DFT results

gaseous ZrCp2Me2, name: bis(cyclopentadienyl)dimethylzirconium by PBE0-D3(BJ)//ωB97X-D3(BJ) (remark: not checked against measurements) => IE_v 8.26 eV, AIE 7.56 eV, adiabatic EA 0.21 eV, anion VDE 0.42 eV
gaseous Hf(OEt), name: ethoxohafnium by PBE0-D3(BJ)//ωB97X-D3(BJ) (remark: not checked against measurements) => IE_v 6.20 eV, AIE 6.04 eV
gaseous SiPhCl2, name: dichloro(phenyl)silicon by B2GP-PLYP-D3(BJ)//ωB97X-D3(BJ) (remark: not checked against measurements) => IE_v 7.86 eV, AIE 6.73 eV, VEA 1.46 eV, adiabatic EA 2.30 eV, anion VDE 3.14 eV
gaseous RhI2, name: rhodium diiodide by CCSD(T)//ωB97X-D3(BJ) (remark: not checked against measurements; a ground state's spin is unsure) => IE_v 8.99 eV, adiabatic ionisation energy to the rearranged cation 8.76 eV, adiabatic EA 3.57 eV
gaseous SnHEt2, name: diethylhydridotin by PBE0-D3(BJ)//ωB97X-D3(BJ) (remark: not checked against measurements) => IE_v 7.27 eV, AIE 6.48 eV, VEA 0.96 eV, adiabatic EA 1.57 eV, anion VDE 1.94 eV
gaseous SiF2I, name: difluoroiodosilyl radical by B2GP-PLYP-D3(BJ)//ωB97X-D3(BJ) (remark: not checked against measurements) => IE_v 9.23 eV, VEA 1.85 eV, adiabatic EA 2.80 eV, anion VDE 3.44 eV
gaseous RhF2Cl, name: chlorodifluororhodium by r²SCAN-D4//ωB97X-D3(BJ) (remark: not checked against measurements) => IE_v 10.50 eV, AIE 10.48 eV, VEA 2.86 eV
gaseous HfOCl, name: chlorooxohafnium by ωB97M-V//ωB97X-D3(BJ) (remark: not checked against measurements) => IE_v 7.77 eV, AIE 7.64 eV, VEA 1.93 eV, adiabatic EA 2.00 eV, anion VDE 2.10 eV
gaseous La(SH), name: (sulfanyl)lanthanum by r²SCAN-D4//ωB97X-D3(BJ) (remark: not checked against measurements; not a one-electron transition, so may not be a spectrum's first strong band) => IE_v 5.60 eV
gaseous TiCl3(SMe), name: trichloro(methanethiolato)titanium by ωB97M-V//ωB97X-D3(BJ) (remark: not checked against measurements) => IE_v 9.73 eV, AIE 9.23 eV, VEA 2.33 eV
gaseous CuO, name: copper monoxide by CCSD(T)//ωB97X-D3(BJ) (remark: not checked against measurements) => IE_v 9.33 eV, adiabatic EA 1.81 eV, anion VDE 1.79 eV
gaseous Cr(CO)3, name: tricarbonylchromium by PBE0-D3(BJ)//ωB97X-D3(BJ) (remark: a ground state's spin is unsure) => IE_v 6.78 eV, AIE 6.19 eV
gaseous MoH2F2, name: difluorodihydridomolybdenum by CCSD(T)//ωB97X-D3(BJ) (remark: not checked against measurements; a ground state's spin is unsure) => IE_v 9.44 eV, adiabatic ionisation energy to the rearranged cation 8.95 eV, VEA 1.09 eV, adiabatic EA 1.45 eV, anion VDE 2.22 eV
gaseous SiMeCl2, name: dichloro(methyl)silicon by CCSD(T)//ωB97X-D3(BJ) (remark: not checked against measurements) => IE_v 8.47 eV, AIE 7.26 eV, VEA 1.33 eV, anion VDE 3.00 eV
gaseous Ni(dmap), name: (1-dimethylamino-2-propoxo)nickel by B2GP-PLYP-D3(BJ)//ωB97X-D3(BJ) (remark: not checked against measurements; spin-contaminated; an electronic state is unsure) => IE_v 6.03 eV, AIE 5.81 eV, VEA 0.27 eV
gaseous SiH3I, name: iodosilane by B2GP-PLYP-D3(BJ)//ωB97X-D3(BJ) => IE_v 9.72 eV, AIE 9.43 eV